First-principles data

Calculations on Ag2O12Te3Ti (C2/m, #12) with r2SCAN meta-GGA yield a Te 5p PDOS per atom integrated over occupied states of 1.2, a band center ε_5p − E_VBM of occupied Te states of -6.54 eV, an O 2p PDOS per atom integrated over occupied states of 5.0 and a band center ε_2p − E_VBM of occupied O states of -3.31 eV.
Calculations on Cs2KRuF6 (Fm-3m) with r2SCAN meta-GGA yield a Cs 5p PDOS per atom integrated over occupied states of 5.9, a band center ε_5p − E_VBM of occupied Cs states of -8.41 eV, a K 3p PDOS per atom integrated over occupied states of 6.0, a band center ε_3p − E_VBM of occupied K states of -13.31 eV, a Ru 4d PDOS per atom integrated over occupied states of 6.0 and a band center ε_4d − E_VBM of occupied Ru states of -2.30 eV.
With r2SCAN meta-GGA, we obtain for La2Pd6SbP (Pmmn) a La 5d PDOS per atom integrated over occupied states of 1.8, a DOS-weighted average of E − E_F over occupied La 5d states of -2.95 eV, a La 4f PDOS per atom integrated over occupied states of 0.2, a DOS-weighted average of E − E_F over occupied La 4f states of -2.60 eV, a Pd 4d PDOS per atom integrated over occupied states of 9.3 and a DOS-weighted average of E − E_F over occupied Pd 4d states of -3.44 eV.
With r2SCAN meta-GGA, we obtain for Y2MgZn2 (P4/mbm) an Y 4d PDOS per atom integrated over occupied states of 2.5, a DOS-weighted average of E − E_F over occupied Y 4d states of -1.44 eV, a Zn 3d PDOS per atom integrated over occupied states of 9.9 and a DOS-weighted average of E − E_F over occupied Zn 3d states of -7.25 eV.
With r2SCAN+rVV10, we obtain for I3PtSr3 (P21/m, #11) a Pt 5d PDOS per atom integrated over occupied states of 9.6, a DOS-weighted average of E − E_F over occupied Pt 5d states of -2.93 eV, an I 5p PDOS per atom integrated over occupied states of 5.7 and a DOS-weighted average of E − E_F over occupied I 5p states of -4.30 eV.
With r2SCAN+rVV10, we obtain for PuBr2Cl5 (C2/m) a Pu 6d PDOS per atom integrated over occupied states of 2.4, a Pu 5f PDOS per atom integrated over occupied states of 5.0, a band center ε_5f − E_VBM of occupied Pu states of -1.73 eV, a Br 4p PDOS per atom integrated over occupied states of 5.0, a band center ε_4p − E_VBM of occupied Br states of -1.92 eV and a Cl 3p PDOS per atom integrated over occupied states of 5.1.
With r2SCAN+rVV10, we obtain for CsUSe2F (P21/m) a Se 4p PDOS per atom integrated over occupied states of 4.6, a band center ε_4p − E_VBM of occupied Se states of -2.34 eV, a F 2p PDOS per atom integrated over occupied states of 5.4 and a band center ε_2p − E_VBM of occupied F states of -6.10 eV.
Calculations on Cl2I4ThTl2 (C2/m, #12) with r2SCAN+rVV10 yield a Tl 6s PDOS per atom integrated over occupied states of 2.0, a band center ε_6s − E_VBM of occupied Tl states of -3.89 eV, a Tl 6p PDOS per atom integrated over occupied states of 0.8, a Th 6d PDOS per atom integrated over occupied states of 2.2, a Th 5f PDOS per atom integrated over occupied states of 0.7 and a band center ε_5f − E_VBM of occupied Th states of -1.19 eV.
Calculations on aluminum(III) oxide (R3m, #160) with r2SCAN meta-GGA yield an Al 3p PDOS per atom integrated over occupied states of 0.7, a band center ε_3p − E_VBM of occupied Al states of -4.27 eV, an O 2p PDOS per atom integrated over occupied states of 5.2 and a band center ε_2p − E_VBM of occupied O states of -3.21 eV.
With r2SCAN meta-GGA, we obtain for BFe6Ge2 (P-62m, #189) a Fe 3d PDOS per atom integrated over occupied states of 6.8, a DOS-weighted average of E − E_F over occupied Fe 3d states of -2.90 eV, a Ge 4s PDOS per atom integrated over occupied states of 1.4, a DOS-weighted average of E − E_F over occupied Ge 4s states of -10.08 eV, a Ge 4p PDOS per atom integrated over occupied states of 3.2 and a DOS-weighted average of E − E_F over occupied Ge 4p states of -4.64 eV.
Calculations on La4Ni2Zn3 (P2/m) with r2SCAN meta-GGA yield a La 5d PDOS per atom integrated over occupied states of 2.6, a DOS-weighted average of E − E_F over occupied La 5d states of -1.84 eV, a La 4f PDOS per atom integrated over occupied states of 0.2, a DOS-weighted average of E − E_F over occupied La 4f states of -1.30 eV, a Ni 3d PDOS per atom integrated over occupied states of 8.9 and a DOS-weighted average of E − E_F over occupied Ni 3d states of -1.94 eV.
Calculations on Cl6LiNa5 (C2/m, #12) with r2SCAN meta-GGA yield a Cl 3p PDOS per atom integrated over occupied states of 5.8 and a band center ε_3p − E_VBM of occupied Cl states of -0.86 eV.
Calculations on Ag5(PO4)Te (P4/nmm) with r2SCAN meta-GGA yield an Ag 4d PDOS per atom integrated over occupied states of 9.9, a band center ε_4d − E_VBM of occupied Ag states of -3.48 eV, a P 3p PDOS per atom integrated over occupied states of 1.1, a band center ε_3p − E_VBM of occupied P states of -6.63 eV, an O 2p PDOS per atom integrated over occupied states of 5.1 and a band center ε_2p − E_VBM of occupied O states of -4.42 eV.
Calculations on Al2HfTa2 (P4/mbm, #127) with r2SCAN meta-GGA yield a Hf 5d PDOS per atom integrated over occupied states of 3.0, a DOS-weighted average of E − E_F over occupied Hf 5d states of -1.64 eV, a Ta 5d PDOS per atom integrated over occupied states of 4.2, a DOS-weighted average of E − E_F over occupied Ta 5d states of -1.69 eV, an Al 3p PDOS per atom integrated over occupied states of 2.3 and a DOS-weighted average of E − E_F over occupied Al 3p states of -2.78 eV.
Calculations on La2Pd3Si2 (C2/m, #12) with r2SCAN meta-GGA yield a Si 3p PDOS per atom integrated over occupied states of 2.8 and a DOS-weighted average of E − E_F over occupied Si 3p states of -3.02 eV.
Calculations on Ta5Ga2Si (I4/mcm) with r2SCAN meta-GGA yield a Si 3p PDOS per atom integrated over occupied states of 2.9 and a DOS-weighted average of E − E_F over occupied Si 3p states of -3.60 eV.
Calculations on irarsite (AsIrS) (P213, #198) with r2SCAN meta-GGA yield an Ir 5d PDOS per atom integrated over occupied states of 7.9, a band center ε_5d − E_VBM of occupied Ir states of -2.44 eV, an As 4s PDOS per atom integrated over occupied states of 1.6, a band center ε_4s − E_VBM of occupied As states of -10.69 eV, an As 4p PDOS per atom integrated over occupied states of 3.3 and a band center ε_4p − E_VBM of occupied As states of -3.50 eV.
Calculations on K3LiS8U3 (R-3m, #166) with r2SCAN+rVV10 yield a K 3p PDOS per atom integrated over occupied states of 6.0, a band center ε_3p − E_VBM of occupied K states of -14.30 eV, a U 6d PDOS per atom integrated over occupied states of 2.4, a U 5f PDOS per atom integrated over occupied states of 2.9, a band center ε_5f − E_VBM of occupied U states of -0.99 eV and a S 3p PDOS per atom integrated over occupied states of 4.7.
With r2SCAN meta-GGA, we obtain for Ba2Pt3AgGe4 (P-4m2) a Ge 4s PDOS per atom integrated over occupied states of 1.6, a DOS-weighted average of E − E_F over occupied Ge 4s states of -8.56 eV, a Ge 4p PDOS per atom integrated over occupied states of 3.0 and a DOS-weighted average of E − E_F over occupied Ge 4p states of -3.09 eV.
With r2SCAN meta-GGA, we obtain for Y2Rh3IrGa4 (P-4m2) a Ga 4s PDOS per atom integrated over occupied states of 1.1, a DOS-weighted average of E − E_F over occupied Ga 4s states of -7.14 eV, a Ga 4p PDOS per atom integrated over occupied states of 2.1 and a DOS-weighted average of E − E_F over occupied Ga 4p states of -3.28 eV.
Calculations on TiMn2Pd8 (C2/m) with r2SCAN meta-GGA yield a Ti 3d PDOS per atom integrated over occupied states of 2.6, a DOS-weighted average of E − E_F over occupied Ti 3d states of -2.60 eV, a Mn 3d PDOS per atom integrated over occupied states of 5.4, a DOS-weighted average of E − E_F over occupied Mn 3d states of -3.24 eV, a Pd 4d PDOS per atom integrated over occupied states of 9.4 and a DOS-weighted average of E − E_F over occupied Pd 4d states of -2.99 eV.
With r2SCAN+U+rVV10, we obtain for Cl4MnNaTl (P21/m, #11) a Tl 6s PDOS per atom integrated over occupied states of 2.0, a band center ε_6s − E_VBM of occupied Tl states of -3.16 eV, a Tl 6p PDOS per atom integrated over occupied states of 0.7, a Mn 3d PDOS per atom integrated over occupied states of 5.2, a band center ε_3d − E_VBM of occupied Mn states of -2.52 eV and a Cl 3p PDOS per atom integrated over occupied states of 5.6.
Calculations on Cs2F6IRb (P-1, #2) with r2SCAN meta-GGA yield a Cs 5p PDOS per atom integrated over occupied states of 5.9, a band center ε_5p − E_VBM of occupied Cs states of -5.59 eV, a Rb 4p PDOS per atom integrated over occupied states of 6.0, a band center ε_4p − E_VBM of occupied Rb states of -8.45 eV, an I 5p PDOS per atom integrated over occupied states of 3.0 and a band center ε_5p − E_VBM of occupied I states of -3.69 eV.
Calculations on Ba3Rh2Sn2 (Pbcm, #57) with r2SCAN meta-GGA yield a Ba 5p PDOS per atom integrated over occupied states of 6.0, a DOS-weighted average of E − E_F over occupied Ba 5p states of -13.68 eV, a Rh 4d PDOS per atom integrated over occupied states of 8.7, a DOS-weighted average of E − E_F over occupied Rh 4d states of -1.70 eV, a Sn 5s PDOS per atom integrated over occupied states of 1.6 and a DOS-weighted average of E − E_F over occupied Sn 5s states of -7.09 eV.
With r2SCAN meta-GGA, we obtain for GaLaNiPd (P-6m2, #187) a La 5d PDOS per atom integrated over occupied states of 2.1, a DOS-weighted average of E − E_F over occupied La 5d states of -2.47 eV, a La 4f PDOS per atom integrated over occupied states of 0.2, a DOS-weighted average of E − E_F over occupied La 4f states of -1.99 eV, a Ni 3d PDOS per atom integrated over occupied states of 8.9 and a DOS-weighted average of E − E_F over occupied Ni 3d states of -1.74 eV.
With r2SCAN meta-GGA, we obtain for TiIrPtZn (I-4m2) a Ti 3d PDOS per atom integrated over occupied states of 2.9, a DOS-weighted average of E − E_F over occupied Ti 3d states of -2.84 eV, an Ir 5d PDOS per atom integrated over occupied states of 8.2, a DOS-weighted average of E − E_F over occupied Ir 5d states of -3.03 eV, a Pt 5d PDOS per atom integrated over occupied states of 9.0 and a DOS-weighted average of E − E_F over occupied Pt 5d states of -4.12 eV.
With r2SCAN meta-GGA, we obtain for AlGe3La4 (Pmm2, #25) a Ge 4s PDOS per atom integrated over occupied states of 1.3, a DOS-weighted average of E − E_F over occupied Ge 4s states of -8.39 eV, a Ge 4p PDOS per atom integrated over occupied states of 2.8 and a DOS-weighted average of E − E_F over occupied Ge 4p states of -2.35 eV.
Calculations on MgMoRu2 (Fm-3m, #225) with r2SCAN meta-GGA yield a Mo 4d PDOS per atom integrated over occupied states of 5.1, a DOS-weighted average of E − E_F over occupied Mo 4d states of -3.46 eV, a Ru 4d PDOS per atom integrated over occupied states of 7.5 and a DOS-weighted average of E − E_F over occupied Ru 4d states of -2.80 eV.
With r2SCAN meta-GGA, we obtain for AsCuP (P21/c, #14) a P 3p PDOS per atom integrated over occupied states of 3.4 and a band center ε_3p − E_VBM of occupied P states of -4.83 eV.
With r2SCAN meta-GGA, we obtain for RuGa (C2/m) a Ru 4d PDOS per atom integrated over occupied states of 7.4, a DOS-weighted average of E − E_F over occupied Ru 4d states of -2.38 eV, a Ga 4s PDOS per atom integrated over occupied states of 1.0, a DOS-weighted average of E − E_F over occupied Ga 4s states of -7.23 eV, a Ga 4p PDOS per atom integrated over occupied states of 2.0 and a DOS-weighted average of E − E_F over occupied Ga 4p states of -4.13 eV.
Calculations on Ga3LaSr (Cmcm, #63) with r2SCAN meta-GGA yield a La 5d PDOS per atom integrated over occupied states of 1.9, a DOS-weighted average of E − E_F over occupied La 5d states of -1.71 eV, a La 4f PDOS per atom integrated over occupied states of 0.1, a DOS-weighted average of E − E_F over occupied La 4f states of -1.33 eV, a Ga 4s PDOS per atom integrated over occupied states of 1.1 and a DOS-weighted average of E − E_F over occupied Ga 4s states of -6.25 eV.
Calculations on Cl6GaHfLi (P-31c, #163) with r2SCAN+rVV10 yield a Ga 4s PDOS per atom integrated over occupied states of 1.9, a band center ε_4s − E_VBM of occupied Ga states of -2.58 eV, a Ga 4p PDOS per atom integrated over occupied states of 0.8, a Hf 5d PDOS per atom integrated over occupied states of 2.4, a Cl 3p PDOS per atom integrated over occupied states of 5.4 and a band center ε_3p − E_VBM of occupied Cl states of -2.89 eV.